Simulation summary

Q: What does rev-vdW-DF2 give for the reaction Rh(C2H4)2(acac)* + O* → Rh(CH3C(O)CHC(CH2)O)(C2H4)2* + OH* on Rh(111) precovered with 7.6 O per nm² (1.57 nm² cell, acac: acetylacetonate) (remark: this method missed its lab check on clean surfaces' barriers; the layer has a lower arrangement that the search missed; the layer rearranges into a higher form than its reference, and a lower one may exist; the search may have missed a lower arrangement of the layer)?
A: The activation barrier from the separately adsorbed reactants is 1.25 eV.

Task: estimate the optB88-vdW//rev-vdW-DF2 result for the reaction Ru(chd)(CO)3* + O* → Ru(cyclo[CH2CHCHCHCHCH])(CO)3* + OH* on Ru(10-15) precovered with 5.9 O per nm² (1.69 nm² cell, chd: 1,3-cyclohexadiene) (remark: the same calculation in rev-vdW-DF2 missed its lab check on clean surfaces' barriers; a ligand is bound by another atom than usual; the layer rearranges into a higher form than its reference, and a lower one may exist; an adsorbed state may be short-lived; the search may have missed a lower arrangement of the layer).
Answer: activation barrier from the separately adsorbed reactants 1.42 eV